Computed values

HoNbO₃ [Ima2], temperature: 300
functional: Boltzmann equation in the hybrid HSE06
orientationally averaged κph at T = 300 K from the BTE with HSE06 force constants: 22.83 W/m·K
HSE06 lattice thermal conductivity along the least conductive direction at 300 K: 7.18 W/m·K
κ_lat anisotropy (most conductive over least conductive direction) at T = 300 K in HSE06: 4.6
HSE06 average phonon linewidth-to-frequency ratio at 300 K: 0.7 %
coherence (tunnelling) conductivity normalised to total κL at 300 K (HSE06 + BTE): 1.65 %

LiGe2Br5 [Imm2], (010) surface
functional: r2SCAN+rVV10
E_surf: 0.12 J/m2

Ge2S3 [P63/mmc]
functional: the RPA on the rivals' mixture (on r2SCAN's orbitals)
RPA energy with respect to decomposition products: 159 meV/atom

ruthenium ditelluride (RuTe₂) [P3̄1m], temperature: 300
functional: Boltzmann equation in PET-MAD, on a structure that the potential relaxed and DFT didn't
ratio of coherences' conductivity κC to total lattice thermal conductivity at 300 K (Boltzmann equation, machine-learned force field): 1.97 %
Γ_4ph/Γ_total of heat-carrying modes (300 K, BTE, ML potential): 6.7 %
phonon mean free path at 50% cumulative lattice thermal conductivity at 300 K (BTE, machine-learning potential): 38.1 nm
κph(300 K) along a from Boltzmann transport with a machine-learned force field: 6.55 W/m·K
κL along b at 300 K (BTE, MLIP): 6.55 W/m·K
MLIP-based BTE lattice thermal conductivity along c at 300 K: 8.08 W/m·K